Simulation summary

1. SrAg2Se2 (space group P-3m1): r2SCAN+rVV10 E above hull 12 meV per atom, energy of cohesion 3.75 eV per atom, theoretical density 6.29 g/cm3
2. Cs3Pr2SmSe6 (space group C2/m): r2SCAN+rVV10 (remark: 4f levels left out) E above hull 2 meV per atom, theoretical density 5.27 g/cm3
3. CoRhF6 (space group P-1): GW (G₀W₀@HSE06) computed direct gap E_g^dir 1.61 eV, quasiparticle renormalization factor Z at the VBM 0.62, quasiparticle residue at the bottom of the conduction band 0.71
4. Zr6Zn5Al (space group Immm): r2SCAN nearest-neighbour bond length d(Zr–Zn) 2.87 angstrom, nearest-neighbour bond length d(Zr–Al) 2.91 angstrom
5. CsBaTaSe4 (space group P21/m): r2SCAN+rVV10 volume per atom 35.0 A^3/atom
6. Ba9Sc2Si6O24 (space group R-3): r2SCAN average volume of barium atoms by Bader partitioning 23.4 Å³, average volume of scandium atoms by Bader partitioning 8.3 Å³, average volume of silicon atoms by Bader partitioning 2.8 Å³, average volume of oxygen atoms by Bader partitioning 15.6 Å³
7. C4H6CaN6O8P2 (space group P2_1/c): r2SCAN+rVV10 carbon 2p occupation number per atom 1.7, occupied C 2p band centre relative to the VBM -6.05 eV, phosphorus 3p occupation number per atom 1.3, occupied P 3p band centre relative to the VBM -5.55 eV, oxygen 2p occupation number per atom 4.9, occupied O 2p band centre relative to the VBM -2.23 eV
8. TlMn2OsO8 (space group Cmmm): r2SCAN+U volume per atom 11.1 A^3/atom
9. LiNiIrF6 (space group P4_2nm): r2SCAN+U net magnetization 0.00 μB/atom
10. Ca2Pd4CuAs3 (space group P-4m2): r2SCAN average volume of calcium atoms by Bader partitioning 13.9 Å³, average volume of palladium atoms by Bader partitioning 20.1 Å³, average volume of copper atoms by Bader partitioning 14.6 Å³, average volume of arsenic atoms by Bader partitioning 20.6 Å³
11. Hf4AuC2 (space group Cmcm): r2SCAN volume-specific absorption cross-section σ_abs/V of a small sphere in H₂O (400–700 nm) 19 μm²/μm³, volume-specific absorption cross-section σ_abs/V of a small sphere in H₂O (700–1350 nm) 6.2 μm²/μm³
12. LaIr4Sn6 (space group I-42m): r2SCAN (remark: metallic, and in good metals electrons carry most of the heat) Pugh ratio (K/G) 2.20, speed of longitudinal sound waves 4.37 km s⁻¹, transverse speed of sound 2.33 km s⁻¹, Debye velocity 2.60 km s⁻¹, Debye temperature 277 K, amorphous limit of the lattice thermal conductivity 0.64 W/(m K)
13. cubic perovskite CsPbI3: r2SCAN+rVV10 electron density-of-states effective mass 0.73 m0, effective density of states in the conduction band at 300 K 1.6e+19 cm⁻³, splitting between the lowest and second-lowest conduction bands 0.00 eV, hole effective mass m_p* 0.15 m0, hole DOS effective mass 0.14 m0, effective density of states in the valence band at 300 K 1.3e+18 cm⁻³
14. C16H14F3NO3 (space group P-1): r2SCAN + SOC valence-band spin splitting Δ_v 0.00 meV, valence-band spin-splitting constant 0.00 eV Å, spin splitting of the conduction band 0.00 meV, spin-splitting parameter α of the conduction band 0.00 eV Å
15. Ba4AsTe2Cl (space group P2/m): r2SCAN+rVV10 ΔH_f -2.04 eV per atom
16. LaNi2Pt (space group R-3m): r2SCAN ε_2 at 3 eV excluding the intraband (Drude) term 13, ε_2 at 5 eV excluding the intraband (Drude) term 7.4
17. TlCuMnTe2Se (space group P2_1/m): HSE06 computed bandgap energy 0.00 eV
18. Sc2FeAl (space group P4/mmm): r2SCAN slope of ln(magnetic moment) vs. ln(volume) 1.41, bulk modulus (K) 76.0 GPa
19. Ba6In2O (space group Fm-3m): r2SCAN mean Bader charge on barium atoms 1.00 e, mean Bader charge on indium atoms -2.08 e, mean Bader charge on oxygen atoms -1.48 e
20. sodalite-type Na4Ga3Ge3O12(BH4): r2SCAN rate of change of the band gap with pressure 47.6 meV/GPa, computed band-gap deformation potential dE_g/d ln V -2.54 eV, computed slope of the minimum direct gap vs. ln(V/V_0) -2.54 eV, bulk modulus (K) 53.4 GPa
21. SrCdZnO3 (space group P2_1/m): r2SCAN shifted to the HSE06 gap n at 589 nm along the indicatrix axis 47° from the crystallographic c axis 2.09, n (E ∥ b, λ = 589 nm) 2.09, 589 nm refractive index along an indicatrix axis inclined at 42° to a 2.11
22. Rb2LiSrBr5 (space group Cmc2_1): r2SCAN+rVV10 nearest-neighbour bond length d(Li–Br) 2.43 angstrom, nearest-neighbour bond length d(Sr–Br) 2.97 angstrom, nearest-neighbour bond length d(Rb–Br) 3.34 angstrom
23. ScFePd4Ga2 (space group P4/mmm): r2SCAN ΔH_f -0.62 eV per atom
24. Fr2KInSb2 (space group Ibam), Mössbauer hyperfine parameters of 121Sb: r2SCAN+rVV10 isomer shift (IS) at the Sb site relative to InSb 0.38 mm/s, Mössbauer quadrupole coupling of antimony 11.19 mm/s, electric field gradient V_zz at Sb -25.5 ×10²¹ V/m², EFG asymmetry (Sb) 0.16